crystal; space group; method; volume [Å³/atom]
CsBrCl4; P-1, #2; DFT (r2SCAN); 33.3
CaB2S4; R-3, #148; hybrid DFT (HSE06); 21.2